With DFT-r2SCAN, we obtain for an In substitutional on Cd (In_Cd) (site 3 of 4) in MgCd₄Zn₃S₈ [Pm] (1/8 substitution) an energy of substitution of 1.11 eV.

With r2SCAN+SOC, we obtain for the (001) surface of HfNb2Sb [Cmcm] (7.1 Å film) a theoretical band gap of 0.00 eV.

With PET-OMat-S (machine-learned potential), we obtain for a (110)-oriented FeCoPd₄ surface [P4/mmm] (7.6 Å thick) a specific surface energy of 1.69 J/m2.

Calculations on Nb₂PtRh₅ [Fmm2] (near configuration) with DFT-HSE06 (remark: doubtful: the average over energy may be far from the value at the Fermi level itself, and can even change the other way) yield a DOS within ~0.4 eV of EF of 0.445 states/eV per atom.

With HSEsol, we obtain for a (110)-oriented VW₈ surface [I4/mmm] (6.6 Å thick) a WF of 5.04 eV.

With DFT-PBEsol, we obtain for a (110)-oriented LiScPdGe surface [F4̄3m] (6.6 Å thick) a theoretical band gap of 0.00 eV.

With DFT-r2SCAN, we obtain for a (100)-oriented CrB-type ScSi surface (4.0 Å thick) a DOS within ~0.2 eV of EF of 0.624 states/eV per atom.

With r2SCAN-L, we obtain for Pt₂In₃ [P3̄m1] a DOS within ~0.4 eV of EF of 0.252 states/eV per atom.

With DFT-PBEsol, we obtain for Hf2Zr2Ni3As8 [P-4m2] a DOS within ~0.4 eV of EF of 0.423 states/eV per atom.

With r2SCAN+SOC, we obtain for the (11-20) surface of Y2AuCuSi2 [P-6m2] (4.2 Å film) (remark: doubtful: it includes the strain energy of another functional's geometry) a specific surface energy of 1.48 J/m2.

With DFT-PBEsol, we obtain for a neutral Mg-on-Co antisite defect (Mg_Co) (site 3 of 4) in Mg₃HfCo₈ [P3m1] (36-site supercell, all Δμ = 0 relative to the elemental phases) a ΔEf of 1.03 eV.

With DFT-PBEsol, we obtain for a Sb substitutional on Ir (Sb_Ir) in CsCl-type IrAl (1/16 substitution) a DOS within ~0.4 eV of EF of 0.355 states/eV per atom.

With DFT-HSE06, we obtain for the (10-10) surface of Pt5Ni [P-62m] (8.1 Å film) (remark: doubtful: the cells may be in different spin or electronic states, so their differences needn't come from the stated change) a net spin moment of 0.67 μB per atom.

With WC, we obtain for pyrite-type ZnO₂ an average volume per atom of 9.7 Å³/atom.

With rev-vdW-DF2, we obtain for a freestanding sheet of CuClI [C2/m] (thickness 1 layer) a formation energy of -0.46 eV/atom.

Calculations on a (110)-oriented TiV₂Cr surface [P4/mmm] (4.1 Å thick) with PET-OMat-S (machine-learned potential) yield a specific surface energy of 2.16 J/m2.

Calculations on a (110)-oriented Ru₂NiCu surface [P4/mmm] (3.6 Å thick) with SevenNet-l3i5 (machine-learned potential) yield a specific surface energy of 1.58 J/m2.

With DFT-HSE06, we obtain for NbCrTe₅ [P2₁/m] (remark: doubtful: it includes the strain energy of another functional's geometry) a formation energy of -0.44 eV/atom.

With DFT-PBEsol, we obtain for a film, in (101̄0) orientation, of La₃CoAl₃Si₂ (~12 Å thick, indexed on the ordered crystal's axes) a unit-cell parameter a of 4.333 Å, a lattice constant b of 7.068 Å, an avg. NN distance rNN of 2.709 Å and a thickness t measured between outermost atomic centres of 10.95 Å.

Calculations on neutral interstitial He (Heᵢ) in Y₃NiZn₂Al₃ [P6̄2m] (27-site supercell, all Δμ = 0 relative to the elemental phases) with PET-OMat-S (machine-learned potential) yield a ΔEf of 5.73 eV.

With DFT-r2SCAN, we obtain for a freestanding sheet of ordered Hf₀.₆Ti₀.₄Se₂ an ionization energy of 5.69 eV.

Calculations on SrScAgTe₃ [P2₁/m] with PET-OMat-S (machine-learned potential) yield a GH of 15.80 GPa, an aggregate Young's modulus Y (VRH) of 41.11 GPa, a VRH Poisson's ratio of 0.301, a polycrystalline longitudinal sound velocity of 3.118 km s⁻¹, a speed of sound (shear waves, polycrystal) of 1.663 km s⁻¹ and a Debye temperature ΘD from the average sound velocity of 177.6 K.

Calculations on a neutral Mg vacancy in MgCdZn2O4 [I-4] (32-atom cell) with PBEsol+SOC yield a total spin magnetic moment of the cell of 1.999 μB, a maximum spin magnetic moment on a single atom of 0.358 μB and a maximum magnitude of the site-projected orbital moment of 0.004 μB.

Calculations on a (101̄0)-oriented ScZnIn surface [P6̄2m] (19.7 Å thick) with r2SCAN+SOC yield a WF of 3.99 eV.

Calculations on the (100) surface of CaZn2GaAl [Imm2] (12.2 Å film) with optB86b-vdW yield a theoretical band gap of 0.00 eV.

Calculations on a (001)-oriented CoAl₁₂ surface [Im3̄] (3.7 Å thick) with DFT-PBEsol yield a WF of 4.08 eV.

Calculations on the (101) surface of Fe2PtPdNi2 [P4/mmm] (5.1 Å film) with HSE12s (remark: doubtful: it includes the strain energy of another functional's geometry) yield a specific surface energy of 1.59 J/m2.

Calculations on a film, in (010) orientation, of CaO₃ (thickness of about 9 Å, with substitution of the outermost O by Se) with DFT-PBEsol yield an electron affinity of 4.20 eV.

With DFT-PBEsol, we obtain for Fe₅PtPd₄ [P4/mmm] a DOS within ~0.4 eV of EF of 0.740 states/eV per atom, a spin polarization P close to the Fermi level of -52.28 % and a maximum spin magnetic moment on a single atom of 2.959 μB.

Calculations on Hf₂Nb₂WC₅ [R3m] with DFT-r2SCAN yield a DOS within ~0.4 eV of EF of 0.272 states/eV per atom.

Calculations on a neutral Ti vacancy (site 2 of 2) in Ti3GeO8 [Cmmm] (24-atom cell) with mBJ yield a total spin magnetic moment of the cell of 4 μB and a maximum spin magnetic moment on a single atom of 0.897 μB.

With DFT-r2SCAN, we obtain for a film, in (100) orientation, of NbPt₆Ni₂ (approximately 11 Å thick, indexed in the ordered unit cell, with Pd on the outermost Pt sites) a WF of 4.86 eV.